First-principles data

The band of the Hf-O stretch of OH bonded to Hf (the highest in wavenumber of 3 such; one mode per cell) at the reacting site after the step O-HfCl(OH)2* + H2O → O-Hf(OH)3* + HCl (earlier: HfCl4 binds at O-H and loses Cl as HCl, then H2O replaces the grafted group's Cl with OH, releasing HCl (twice)) on Q³ α-cristobalite SiO2(101) surface (4.9 SiOH nm⁻²) (1.6 nm² supercell) was studied in DFT (PBEsol) (remark: not checked against measurements; the product may have lower forms; less sure, as it couples to atoms that were held; rough, from few k-points), where its infrared band strength per cell, summed over the two in-plane axes equals 41 km/mol.
a near-interface Ga dangling bond (three N neighbours) with an extra F, Si3N4 on polar-face Al0.25Ga0.75N (Al0.25Ga0.75N side of interface 1 with Si3N4 (Al0.25Ga0.75N(0001), metal polarity), distance 0.6 Å) was studied in TASK (remark: one site in one model; one charge is only metastable; the glass itself may hold the carrier; a lower structure may be missing; the passivant also bonds to other atoms; involves a charge at which the stack's own anions bond to each other; the carrier is trapped on other atoms nearby; the same calculation in HSE06 missed its lab check), where its defect transition level (+2/+1) above EV of Al0.25Ga0.75N equals -0.13 eV.
A surface Zr atom (bonded to 6 O, and to N of the adsorbate; 1.5 Å below the adsorbate-free surface's top heavy atom) beside the adsorbed product of the step O-Zr(NMe2)3* → O-Zr(NMe2)(NMeCH2)* + HNMe2 (earlier: Zr(NMe2)4 binds at O-H and loses NMe2 as HNMe2) on hydroxylated monoclinic ZrO2(-111), with 4.5 bridging OH per nm² (coverage 0.75 per nm²) was studied in PBEsol ΔSCF on r2SCAN+rVV10 geometries (remark: its lab check passed, but had no case like this; the product may have lower forms; less sure for a transition metal in a compound), where its binding energy offset of the zirconium 3d5/2 photoemission peak from the substrate's own peak equals -0.07 eV.
Within PBEsol ΔSCF on r2SCAN+rVV10 geometries, a surface Al atom (bonded to 6 Al, and to N of the adsorbate; 0.5 Å above the adsorbate-free surface's top heavy atom) beside intact adsorbed SiH3(NMe2) on clean Al(111) surface (surface concentration Γ = 0.91 nm⁻²) (remark: its lab check passed, but had no case like this) is found to have an Al 2p3/2 binding energy (referenced to the Fermi level, calibrated to one measured line) of 73.12 eV and a binding energy offset of the aluminum 2p3/2 photoemission peak from the substrate's own peak of 0.47 eV.
the reaction 2 MoOCl4(g) + B2H6(g) → Mo(s) + MoO2Cl2(g) + 2 BCl3(g) + 3 H2(g) was studied in r2SCAN+rVV10//rev-vdW-DF2 (remark: this method missed its lab check, putting depositions too far uphill), where its reaction energy (electronic) equals -1.61 eV, its ΔrG at 200 °C, pi = 1 bar for every gas equals -3.75 eV, its ΔrG at 300 °C, pi = 1 bar for every gas equals -4.11 eV and its ΔrG at 400 °C, pi = 1 bar for every gas equals -4.48 eV.
Within hybrid DFT (HSE06), an O_{S} center in galena (lead sulfide) (chemical potentials referenced to the elemental phases) (remark: not checked against measurements) is found to have a formation energy with the Fermi level at midgap of -0.30 eV, a most stable charge state with the Fermi level at midgap of 0.00 e and an E_f(q = 0, EF = E_VBM) of -0.30 eV.
The (7 -1 1) free surface of platinum [Fm-3m] (vicinal to (100), no surface reconstruction) was studied in LDA on rescaled PBEsol geometries (remark: not checked against measurements), where its E_vac − EF equals 5.97 eV.
gaseous AsCl2(NHMe) (name: dichloro(methylamino)arsine) was studied in binary-encounter-Bethe (BEB) theory on Hartree-Fock orbitals with an ωB97M-V threshold (remark: not checked against measurements), where its total electron impact ionisation cross-section at 10 eV equals 0.0247 Å².
Within hybrid DFT (HSE06), Mg on Si's site next to interstitial O in 4H-SiC [P63mc] (4H polytype, charge +1, spin 1/2, on the quasi-cubic site of Si, about C1 symmetry, nucleus: Mg with 1 O at 1.99 Å and 4 C at 2.02 to 2.46 Å, part of the defect, 2.1 Å from the atom with the most spin) (remark: the isotropic part lacks core polarization) is found to have a principal value of A(²⁵Mg) with the lowest magnitude of -3.61 MHz, a ²⁵Mg principal hyperfine coupling constant of intermediate magnitude of 8.65 MHz and a ²⁵Mg HFC principal component Aii (largest in magnitude) of 9.22 MHz.
A nearest-neighbor La_{Al}–Si_{Al} pair in sapphire (alumina) (charge 0, spin 1/2, about C1 symmetry, nucleus: La with 9 O at 2.09 to 2.97 Å, part of the defect, 2.94 Å from the atom with the most spin) was studied in r2SCAN on HSE06 geometries (remark: this charge is never the stable one), where its Voronoi spin population of the atom equals 0.038 electrons.
An In atom (bonded to 5 O; 3.90 Å from the defect) at interstitial H (charge -1; as H on metal; nearest metals Ga at 1.5 Å, Ga at 2.7 Å, Ga at 2.8 Å, Ga at 3.2 Å and Zn at 3.3 Å) in low-density amorphous structure of InGaZnO4 at 5.53 grams per cubic centimetre was studied in HSE06 on r2SCAN geometries (remark: such values missed their lab check, which had only other elements; a learned potential made the glass; usually not the lowest form at this charge; includes a lasting rearrangement of the glass), where its C_Q(¹¹⁵In) equals 305 MHz.
the reaction Ir(acac)(CO)2* + O* → Ir(acac)(CO)* + CO2* on Ir(100) (acac: acetylacetonate) was studied in RPBE//rev-vdW-DF2 (remark: only an estimate, as no saddle converged), where its E_act vs. separately adsorbed reactants equals 1.23 eV.
A Sr_{Ga} center in β-gallium oxide (charge 0, spin 1/2, on the Ga site with 6 O at a mean 2.00 Å, about C1 symmetry, nucleus: Ga with 6 O at 1.93 to 2.09 Å, 2.09 Å from the atom with the most spin) was studied in hybrid DFT (HSE06) (remark: a lower, rearranged state exists; the isotropic part lacks core polarization), where its A_iso(⁶⁹Ga) equals -32.3 MHz and its ⁶⁹Ga anisotropic hyperfine parameter b (A∥ = a + 2b) equals 0.49 MHz.
Within DFT (r2SCAN), La on Hf's site next to S on O's site in monoclinic HfO2 [P21/c] (charge +1, on the O site with 3 Hf at 2.04 to 2.14 Å) (remark: such values missed their lab check) is found to have an initial-state chemical shift of the oxygen 1s binding energy for one atom 4.3 Å from the centre of the defect, referenced to the perfect lattice of 0.47 eV, an initial-state chemical shift of the oxygen 1s binding energy for one atom 4.5 Å from the centre of the defect, referenced to the perfect lattice of 0.65 eV and an initial-state chemical shift of the oxygen 1s binding energy for one atom 5.1 Å from the centre of the defect, referenced to the perfect lattice of 0.39 eV.
The ledge along [011] on the (100)-oriented surface of nickel [Fm-3m] (1 ML high, unreconstructed) was studied in LDA on rescaled PBEsol geometries (remark: not checked against measurements; fitted to a few narrow terraces), where its A in the step energy per length β(w) = β0 + A/w² (w = terrace width) equals 65 meV Å.
F at the Ir(111)/β-Si3N4(0001) coincidence interface (1 solute per 1.60 nm², 25:3 surface unit cell match, twist angle 30°, Si3N4 strain 3.2% and 3.2%) was studied in DFT (PBEsol) (remark: the same calculation in r2SCAN missed its lab check; an idealized interface, with no sites tried inside the Si3N4; the fracture surfaces are metastable), where its Rice-Wang ΔW_sep per solute, solute retained on the cleaved Ir surface (< 0 embrittling) equals 0.12 eV.
The band of the antisymmetric Al-N stretch of NH bonded to three Al (one mode per cell) at the reacting site after the step N-H* + Hf(NEtMe)4 → N-Hf(NEtMe)3* + HNEtMe on AlN(10-10), with one NH2 on each top Al and one H on each top N (0.9 nm² cell) was studied in DFT (PBEsol) (remark: not checked against measurements; the product may have lower forms; rough, from few k-points), where its infrared band strength per cell, summed over the two in-plane axes equals 230 km/mol.
one Se atom on free-standing h-BN monolayer with a four-atom pore (one N plus its three neighbours removed) lined by 6 substitutional O (at the transition state for permeation) was studied in r2SCAN+rVV10, where its highest harmonic vibrational frequency of the guest (sheet fixed) equals 163 cm^-1 and its harmonic wavenumber ν̃ of the 2nd highest guest mode (rigid membrane) equals 158 cm^-1.
An O atom (bonded to 4 In; 3.61 Å from the defect) at an O vacancy (charge +2; the missing O was bonded to 3 In and 1 Zn; nearest metals In at 2.3 Å, In at 2.5 Å, In at 2.6 Å, In at 2.8 Å and Zn at 2.9 Å) in amorphous In-Zn oxide (In:Zn = 2:1) was studied in LAK on r2SCAN geometries (remark: such values missed their lab check; a learned potential made the glass; includes a lasting rearrangement of the glass), where its C_Q(¹⁷O) equals 2.03 MHz.
antimony atom replacing sulfur in a free-standing 1T-PtS2 monolayer was studied in hybrid DFT (HSE06) (remark: a hybrid suits the metal reservoir poorly; a lower bound, as the guest's own compounds aren't counted; not checked against measurements), where its E_f(q = 0), Pt-rich, μ_Sb = μ(solid Sb) equals 0.69 eV and its E_f(q = 0), S-rich, μ_Sb = μ(solid Sb) equals 1.41 eV.
Within DFT (r2SCAN), an O atom (bonded to 1 In and 2 Ga; 2.83 Å from the defect) at an O vacancy holding one H (charge -1; as H on metal; the missing O was bonded to 2 In and 2 Ga; nearest metals In at 1.8 Å, Ga at 2.0 Å, In at 2.1 Å, Ga at 2.5 Å and Ga at 3.7 Å) in amorphous In-Ga oxide (In:Ga = 1:2) (remark: not checked against measurements; a learned potential made the glass; metals trap two of the electrons, and in HSE06 such forms are almost never as stable as charge +1; without the cell's charged background, about 0.2 eV higher per unit of positive charge; with the core hole its sign may differ) is found to have an initial-state contribution to the O 1s binding energy shift from the average over O atoms in the defect-free film of -0.68 eV and an initial-state ΔBE(O 1s) vs. the same atom without the defect of -0.01 eV.
Within RPBE on r2SCAN geometries, Mo dissolved in zirconium disilicide [Cmcm] (chemical potentials bounded by the elemental phases or spontaneous vacancy formation, competing compounds not considered) (remark: the same calculation in r2SCAN missed its lab check; this route is in doubt) is found to have an equilibrium activation energy for diffusion by the Zr vacancy mechanism, relative to its most stable site (Zr-rich limit) of 8.09 eV and a Q (V_Zr mechanism, equilibrium, Si-rich, from the most stable site) of 5.47 eV.
The reaction NH3 → NH2* + H* (dissociative adsorption) on bare Re(0001) (1.05 nm² cell) was studied in rev-vdW-DF2//r2SCAN+rVV10 (remark: r2SCAN+rVV10 missed its lab check on barriers), where its energy barrier measured from the adsorbed state equals 1.16 eV, its ETS relative to separated reactants equals 0.06 eV and its energy barrier of the reverse step equals 1.44 eV.
Within rev-vdW-DF2, the reaction AlClI2* → AlClI* + I* on Al/Cu-terminated η2-CuAl(001) (axes b < c < a) (remark: this method puts whole depositions too far uphill) is found to have a reaction energy relative to isolated adsorbed species, without coadsorbate interactions of -0.02 eV.